DFT results

Compound & Space group & Case & Method & Result \\
\hline
Ru$_7$IrO$_{16}$ (ruthenium iridium oxide) & Immm, No. 71 & neutral V$_{\mathrm{O}}$ & r2SCAN & vacancy-induced change in total magnetic moment -0.09 μ_B \\
Zr3Ga & Pmma & (001) surface & r2SCAN & surface formation energy 1.40 J m⁻² \\